Simulation summary

crystal	system	method	remark	¹⁷O NMR quadrupolar coupling parameter C_Q [MHz]	EFG asymmetry parameter η
InGaZnO<sub>4</sub> quenched into the amorphous state at 3 K ps⁻¹	O atom (neighbours Ga at 1.83 Å (which has 4 O), Zn at 1.89 Å (3 O), Zn at 1.97 Å (4 O); 2.54 Å from the defect) at an O vacancy holding one H (charge -1; as H on metal; the missing O was bonded to 1 Ga and 2 Zn; nearest metals Ga at 1.8 Å, Zn at 2.0 Å, Zn at 2.7 Å, Ga at 3.0 Å and Ga at 3.3 Å)	LAK on r2SCAN geometries	such values missed their lab check; a learned potential made the glass; metals trap two of the electrons, and in HSE06 such forms are almost never as stable as charge +1; includes a lasting rearrangement of the glass	4.78	0.61